Calculated properties

r2SCAN, from the Fermi surface predicts that Ti2ZnN in P63/mmc has an average Drude plasma frequency of 3.62 eV.